First-principles data

Formula	Space group	System	Method	Remark	Workfunction [eV]
NiPt₂Y₃	P4/mmm	(110) surface, 12.1 Å film	r2SCAN+rVV10	-	3.35
Ta6Mo5Co	Immm	(001) surface, 13.5 Å film	HISS	-	4.89
Al₃Y₂Si₂	C2/m	(001) surface, 19.3 Å film	LDA	-	3.65
MnCrV₃	Cmcm	(001) surface, 6.1 Å film	LDA	-	4.67
VMo2CrN4	P-6m2	(11-20) surface, 4.1 Å film	r2SCAN+rVV10	-	4.15
Ta₂Te₃	-	I at the Te position (ITe) (site 1 of 3) in a sheet, 1 in 18	HSE	doubtful	4.40
NbMo2Se6	Cm	sheet, 2 layers	HSEsol	-	5.74
NaPoSe2	I41/amd	(001) surface, 11.9 Å film	r²SCAN	doubtful	4.37
Ba2Mg6In	C2/m	(100) surface, 21.2 Å film	optB88-vdW	-	2.70
CrMo	Fd3̄m	(311) surface, 3.6 Å film	mBEEF	doubtful	4.12
SnZn₃Y₄	R3̄m	(101̄0) surface, 4.4 Å film	HSEsol	-	3.32
ordered Rb₀.₅K₀.₅Au	Amm2	(010) surface, 14.1 Å film	r²SCAN	-	2.38
Ga₅CoIr₆	Immm	(001) surface, 19.1 Å film	LDA	-	5.24
ordered W₀.₂₅Mo₀.₇₅C	Pmn2₁	(100) surface, 7.2 Å film	r2SCAN+SOC	-	4.36
Al₃ZnSc₂	P6₃/mmc	(101̄0) surface, 4.6 Å film	GGA-PBEsol	-	3.72
SnPtSc	-	(101̄0)-oriented film, about 8 Å thick, with Cu for the outermost Pt	GGA-PBEsol	-	4.57
SnAlS₂	R3̄m	(112̄0) surface, 6.9 Å film	HISS	-	5.87
Sn₃Ni₂IrLa₃	P6̄2m	(101̄0) surface, 12.8 Å film	GGA-PBEsol	-	2.76
WTa	P1̄	(010) surface, 10.5 Å film	r²SCAN	-	4.15
MoNb₂ZrN₄	P3m1	(112̄0) surface, 6.0 Å film	GGA-PBEsol	-	3.83
TaAsTe	Immm	(100) surface, 5.4 Å film	r²SCAN	-	4.59
Ir₂FeTi₃	P4/mmm	(110) surface, 10.3 Å film	HSE12	-	4.65
CuGe₂P₃	Cc	(010) surface, 5.7 Å film	HSEsol	doubtful	5.32
ZnZr₃N	Cmcm	(110) surface, 6.4 Å film	HSE	-	3.18
GaZnNi₄Hf₂	-	(101̄0)-oriented film, about 10 Å thick, with Pd for the outermost Ni	GGA-PBEsol	-	4.02
Al₆Au₂Pd	Immm	(001) surface, 19.0 Å film	HSE	-	4.61
SnCuPd₄	C2/m	(010) surface, 8.6 Å film	BEEF-vdW	-	4.72
NiTaHf₂	P4/mmm	(110) surface, 6.6 Å film	LDA	-	3.66
ordered Zr₀.₅Ti₀.₅Si	Pmn2₁	(100) surface, 3.7 Å film	GGA-PBEsol	-	4.08
V3Ga2	P4/mbm	(100) surface, 6.5 Å film	r²SCAN	-	4.42
CuAuSi	F4̄3m	(110) surface, 10.1 Å film	r2SCAN+rVV10+SOC	-	4.77
Sn₄Au₂Ni	C2/m	(001) surface, 11.5 Å film	HSE	-	4.57